Calculated properties

clean (100)-oriented TiN surface, reaction C4H10N* → C4H8 + NH2* at a full inhibitor layer of butylamine (bound by BuNH2 → C4H10N* + ½ H2; 5.6 per nm²), supercell area of 1.78 nm² by transition-state theory on r²SCAN+rVV10 (remark: this method missed its lab check on layers' densities and losses; with estimated vibrations) → decadic logarithm of the prefactor k_0 (in s⁻¹) for the forward step at 250 °C 12.6, base-10 logarithm of the forward rate constant in s⁻¹ at 250 °C -10.7
bare TiC(100), reaction C4H9S* → C4H9* + S* at a full inhibitor layer of butanethiol (bound by BuSH → C4H9S* + H*; 2.5 per nm²), 1.21 nm² cell by transition-state theory on r²SCAN+rVV10 (remark: this method missed its lab check on layers' densities and losses; with estimated vibrations) → decadic logarithm of the prefactor k_0 (in s⁻¹) for the forward step at 250 °C 14.5, base-10 logarithm of the forward rate constant in s⁻¹ at 250 °C 8.6
clean tungsten (110) surface, reaction C4H9S* → C4H8 + SH* at a full inhibitor layer of butanethiol (bound by BuSH → C4H9S* + ½ H2; 6.1 per nm²), supercell area of 1.48 nm² by transition-state theory on r²SCAN+rVV10 (remark: this method missed its lab check on layers' densities and losses; with estimated vibrations) → decadic logarithm of the prefactor k_0 (in s⁻¹) for the forward step at 250 °C 13.0, base-10 logarithm of the forward rate constant in s⁻¹ at 250 °C -3.4
a-HfO₂ slab with 6.7 surface OH per nm², reaction C3H3N2* + H* → imidazole at a full inhibitor layer of imidazole (bound by imidazole + OH* → C3H3N2* + H2O; 3.3 per nm²), supercell area of 1.19 nm² by transition-state theory on r²SCAN+rVV10 (remark: this method missed its lab check on layers' densities and losses; one patch of a glass that a learned potential made) → decadic logarithm of the prefactor k_0 (in s⁻¹) for the forward step at 250 °C 12.8, base-10 logarithm of the forward rate constant in s⁻¹ at 250 °C 12.2
native oxide of tungsten, modeled as amorphous WO₃ with 4.1 OH per nm², reaction C4H10O3P* + H* → C4H10 + HO3P* at a full inhibitor layer of butylphosphonic acid (bound by BuPO3H2 + OH* → PC4H10O3* + H2O; 1.4 per nm²), supercell area of 1.46 nm² by transition-state theory on r²SCAN+rVV10 (remark: this method missed its lab check on layers' densities and losses; a lower path may exist; one patch of a glass that a learned potential made; with estimated vibrations) → decadic logarithm of the prefactor k_0 (in s⁻¹) for the forward step at 250 °C 12.9, base-10 logarithm of the forward rate constant in s⁻¹ at 250 °C -13.4